DFT results

At the LDA on r2SCAN+rVV10 geometries level, a free-standing (210) film of 8 cation layers cut from antipolar orthorhombic (Pbca) Hf0.5Zr0.5O2 (indexed on a 10.0 × 5.2 × 5.1 Å cell, Hf and Zr in alternate planes, with 3 H2O taken up on each face per 73 Å² cell) (remark: the same calculation in r2SCAN+rVV10 missed its lab check) shows a surface energy per unit area (mean of both faces, relative to the crystal and free H2O at 0 K) of 0.4 J/m² and an E_ads per H2O on the clean slab (negative if exothermic) of -2.030 eV.